Calculated properties

Q: What does r2SCAN+rVV10 give for Sn(NO₃)₂ (space group P3̄m1, No. 164)?
A: The total magnetic moment per atom is 0.00 μB/atom.